- rhombohedral Ga5N2As2Sb (R3m, rhombohedral): PBEsol energy of formation 0.0 eV/atom
- trigonal Al2Bi2Se5 (P-3m1, trigonal): PET-OMat-S (machine-learned potential) (remark: doubtful: it includes the strain energy of another functional's geometry) energy of formation -0.4 eV/atom
- TaRu2RhAl2 (P4mm): SG4 energy of formation -0.7 eV/atom
- Rb2KAg3Sb2 (R-3m): PET-OMat-S (machine-learned potential) energy of formation -0.3 eV/atom
- ScAg5 (C2/m): SG4 (remark: doubtful: it includes the strain energy of another functional's geometry) energy of formation -0.1 eV/atom
- orthorhombic ordered Mg0.4Zn0.6Se0.8Te0.2 (Imm2, orthorhombic): MACE-MPA-0 (machine-learned potential) energy of formation -0.9 eV/atom
- tetragonal LiSc2Ni (P4/mmm, tetragonal): RPA@r²SCAN energy of formation -0.2 eV/atom
- orthorhombic Lu3CP (Cmcm, orthorhombic): optB88-vdW (remark: doubtful: it includes the strain energy of another functional's geometry) energy of formation -0.9 eV/atom
- tetragonal Pb2Zn3SeTe4 (I4mm, tetragonal): r²SCAN energy of formation -0.3 eV/atom
- tetragonal Zr8In4Cd3Ga (I4/mmm, tetragonal): PBEsol energy of formation -0.3 eV/atom
- rhombohedral Pb2CdSnTe4 (R-3m, rhombohedral): PBEsol energy of formation -0.3 eV/atom
- hexagonal Ta3Hf3GeSi2 (P-62m, hexagonal): PET-OMat-S (machine-learned potential) energy of formation -0.4 eV/atom
- tetragonal SbSeO (I4/mmm, tetragonal): LAK energy of formation -0.7 eV/atom
- tetragonal Cs2SnBr4I2 (I4/mmm, tetragonal): PET-MAD-S 1.6+D3(BJ) (machine-learned potential) energy of formation -1.5 eV/atom
- rhombohedral RbBaCl3 (R-3, rhombohedral): r²SCAN energy of formation -2.6 eV/atom
- rhombohedral V2Mn3Co (R-3m, rhombohedral): SCAN (remark: doubtful: it includes the strain energy of another functional's geometry) energy of formation 0.1 eV/atom
- cubic perovskite SrNbO3 (Pm-3m): HSE06 energy of formation -2.9 eV/atom
- triclinic Cu3P2O8 (P-1, triclinic): HSE06 (remark: not the ground state) energy of formation -1.7 eV/atom; vs expt.: formation enthalpy -2231.4 kJ/mol (298 K)
- monoclinic BaPbHgO2Cl2 (Cm, monoclinic): WC energy of formation -1.7 eV/atom
- monoclinic Cu2HgSnSTe3 (Cm, monoclinic): HSE06 (remark: doubtful: it includes the strain energy of another functional's geometry) energy of formation -0.3 eV/atom
- rhombohedral Sc2AsPO6 (R3m, rhombohedral): r²SCAN energy of formation -2.7 eV/atom
- SeO2 (C2/c): RPA@r²SCAN energy of formation -0.7 eV/atom; vs expt.: SeO2 (tetragonal, P42/mbc): formation enthalpy -225.4 kJ/mol (298.15 K)
- WPt7 (I4/mmm): LAK energy of formation -0.1 eV/atom
- tetragonal AgLiAl2Te4 (I-4, tetragonal): SG4 energy of formation -0.4 eV/atom